Simulation summary

[DFT-r2SCAN] niobium gallium carbide MAX phase, spin-orbit: if heavy: line resistivity at 8 nm linewidth and 300 K (square cross-section, r2SCAN with any spin-orbit coupling correction) = 28.8 uOhm cm
[DFT-r2SCAN] CuAl2 (P4/mmm): line resistivity at 8 nm linewidth and 300 K (square cross-section, r2SCAN with any spin-orbit coupling correction) = 12.5 uOhm cm, τ_Drude (300 K, r2SCAN, SOC-corrected where applicable) = 15.6 fs, r2SCAN Ziman electron-phonon resistivity at 77 K, SOC-corrected where applicable = 0.79 uOhm cm, r2SCAN plasma energy including any spin-orbit correction = 7.30 eV, d ln ρe-ph/dT at T = 300 K (r2SCAN, SOC-corrected where applicable) = 0.384 % per K, maximum-to-minimum directional resistivity ratio from r2SCAN with any spin-orbit coupling correction = 2.53
[DFT-r2SCAN] MgMo2N3 (magnesium molybdenum nitride) (P6_3/mmc, no. 194), spin-orbit: if heavy: line resistivity at 8 nm linewidth and 300 K (square cross-section, r2SCAN with any spin-orbit coupling correction) = 28.0 uOhm cm
[DFT-r2SCAN] Mg8CuAg2In3 (P4/mmm), spin-orbit: if heavy: line resistivity at 8 nm linewidth and 300 K (square cross-section, r2SCAN with any spin-orbit coupling correction) = 12.6 uOhm cm
[DFT-r2SCAN] NbBeB (niobium beryllium boride) (P6_3/mmc, no. 194), spin-orbit: if heavy: line resistivity at 8 nm linewidth and 300 K (square cross-section, r2SCAN with any spin-orbit coupling correction) = 45.7 uOhm cm
[DFT-r2SCAN] intermetallic Zr2CuGa3 (Cm, no. 8): line resistivity at 8 nm linewidth and 300 K (square cross-section, r2SCAN with any spin-orbit coupling correction) = 50.9 uOhm cm, τ_Drude (300 K, r2SCAN, SOC-corrected where applicable) = 14.7 fs, r2SCAN Ziman electron-phonon resistivity at 77 K, SOC-corrected where applicable = 4.79 uOhm cm, r2SCAN plasma energy including any spin-orbit correction = 3.30 eV, d ln ρe-ph/dT at T = 300 K (r2SCAN, SOC-corrected where applicable) = 0.361 % per K, ρ_max/ρ_min over crystal directions = 2.22
[DFT-r2SCAN] Sc3NiC4 (Immm), spin-orbit: if heavy: line resistivity at 8 nm linewidth and 300 K (square cross-section, r2SCAN with any spin-orbit coupling correction) = 33.8 uOhm cm
[DFT-r2SCAN] Zr2Si3 (zirconium silicide) (Pmmn, no. 59), spin-orbit: if heavy: line resistivity at 8 nm linewidth and 300 K (square cross-section, r2SCAN with any spin-orbit coupling correction) = 34.5 uOhm cm
[DFT-r2SCAN] Sr6Ca2YO9 (strontium calcium yttrium oxide) (R-3, no. 148): line resistivity at 8 nm linewidth and 300 K (square cross-section, r2SCAN with any spin-orbit coupling correction) = 79.8 uOhm cm, τ_Drude (300 K, r2SCAN, SOC-corrected where applicable) = 20.4 fs, r2SCAN Ziman electron-phonon resistivity at 77 K, SOC-corrected where applicable = 2.21 uOhm cm, r2SCAN plasma energy including any spin-orbit correction = 2.71 eV, temperature coefficient of the phonon-limited resistivity at 300 K = 0.431 % per K, maximum-to-minimum directional resistivity ratio from r2SCAN with any spin-orbit coupling correction = 1.01
[DFT-r2SCAN] BeAl4 (I4/m), spin-orbit: if heavy: line resistivity at 8 nm linewidth and 300 K (square cross-section, r2SCAN with any spin-orbit coupling correction) = 11.1 uOhm cm
[DFT-r2SCAN] ScTiB4 (Pmmm), spin-orbit: if heavy: line resistivity at 8 nm linewidth and 300 K (square cross-section, r2SCAN with any spin-orbit coupling correction) = 20.8 uOhm cm
[DFT-r2SCAN] BaCaAg4 (P6/mmm), spin-orbit: if heavy: line resistivity at 8 nm linewidth and 300 K (square cross-section, r2SCAN with any spin-orbit coupling correction) = 24.0 uOhm cm
[DFT-r2SCAN] Ti2CuAl5 (Pmmm), spin-orbit: if heavy: line resistivity at 8 nm linewidth and 300 K (square cross-section, r2SCAN with any spin-orbit coupling correction) = 20.1 uOhm cm
[DFT-r2SCAN] zirconium(III) nitride (P6_3/mmc, no. 194), spin-orbit: if heavy: line resistivity at 8 nm linewidth and 300 K (square cross-section, r2SCAN with any spin-orbit coupling correction) = 29.2 uOhm cm
[DFT-r2SCAN] Ti3Mo4C7 (R-3m), spin-orbit: if heavy: line resistivity at 8 nm linewidth and 300 K (square cross-section, r2SCAN with any spin-orbit coupling correction) = 57.6 uOhm cm
[DFT-r2SCAN] Sr2C12HF (P-6m2): line resistivity at 8 nm linewidth and 300 K (square cross-section, r2SCAN with any spin-orbit coupling correction) = 13.5 uOhm cm, τ_Drude (300 K, r2SCAN, SOC-corrected where applicable) = 23.6 fs, r2SCAN Ziman electron-phonon resistivity at 77 K, SOC-corrected where applicable = 1.11 uOhm cm, r2SCAN plasma energy including any spin-orbit correction = 4.70 eV, d ln ρe-ph/dT at T = 300 K (r2SCAN, SOC-corrected where applicable) = 0.567 % per K, ρ_max/ρ_min over crystal directions = 33.88
[DFT-r2SCAN] Co2Si3P (P-4m2), spin-orbit: if heavy: line resistivity at 8 nm linewidth and 300 K (square cross-section, r2SCAN with any spin-orbit coupling correction) = 31.7 uOhm cm
[DFT-r2SCAN] YZr2N3 (I4/mmm): line resistivity at 8 nm linewidth and 300 K (square cross-section, r2SCAN with any spin-orbit coupling correction) = 32.3 uOhm cm, Drude relaxation time at 300 K = 5.5 fs, r2SCAN Ziman electron-phonon resistivity at 77 K, SOC-corrected where applicable = 2.18 uOhm cm, r2SCAN plasma frequency = 6.29 eV, d ln ρe-ph/dT at T = 300 K (r2SCAN, SOC-corrected where applicable) = 0.421 % per K, maximum-to-minimum directional resistivity ratio from r2SCAN with any spin-orbit coupling correction = 1.26
[DFT-r2SCAN] LiZr2Ge2 (lithium zirconium germanide) (P4/mbm, no. 127), spin-orbit: if heavy: line resistivity at 8 nm linewidth and 300 K (square cross-section, r2SCAN with any spin-orbit coupling correction) = 55.7 uOhm cm
[DFT-r2SCAN] Zr2Si (I4/mcm), spin-orbit: if heavy: line resistivity at 8 nm linewidth and 300 K (square cross-section, r2SCAN with any spin-orbit coupling correction) = 20.0 uOhm cm
[DFT-r2SCAN] intermetallic Zr3Zn4Al5 (Pmmm, no. 47), spin-orbit: if heavy: line resistivity at 8 nm linewidth and 300 K (square cross-section, r2SCAN with any spin-orbit coupling correction) = 25.9 uOhm cm
[DFT-r2SCAN] Co2Be9B (cobalt beryllium boride) (R3m, no. 160), spin-orbit: if heavy: line resistivity at 8 nm linewidth and 300 K (square cross-section, r2SCAN with any spin-orbit coupling correction) = 41.8 uOhm cm
[DFT-r2SCAN] Mg3GaN (magnesium gallium nitride) (Pm-3m, no. 221), spin-orbit: if heavy: line resistivity at 8 nm linewidth and 300 K (square cross-section, r2SCAN with any spin-orbit coupling correction) = 29.3 uOhm cm
[DFT-r2SCAN] Ti2CdN (titanium cadmium nitride) (P6_3/mmc, no. 194), spin-orbit: if heavy: line resistivity at 8 nm linewidth and 300 K (square cross-section, r2SCAN with any spin-orbit coupling correction) = 33.2 uOhm cm